S diffusion along the coincidence interface of Rh(111) with N-terminated wurtzite AlN(000-1), periodic interface cell with 4:3 surface cells, 30° between the lattices, AlN strain -0.1% × -0.1% by RPBE (remark: the same calculation in r2SCAN missed its lab check; an idealized interface; may depend on the cell's width) => energy of the pair of substitutional S and a vacancy on Rh sites above the most stable state of S there 0.06 eV